r2SCAN gives monoclinic PbGe5 (P2_1/m) a length of lattice vector a of 7.262 angstrom, a lattice parameter b of 4.155 angstrom, a c lattice constant of 10.19 angstrom, a density of 6.163 g/cm^3, a mean nearest-neighbour (NN) spacing of 2.501 angstrom and a cell angle beta (conventional cell) of 90.35 °.
r2SCAN gives rhombohedral CrV4 (R-3m) a length of lattice vector a of 4.161 angstrom, a c lattice constant of 12.83 angstrom, a density of 6.621 g/cm^3, a mean nearest-neighbour (NN) spacing of 2.507 angstrom and an average distance from V to its 8 nearest neighbors of 2.564 angstrom.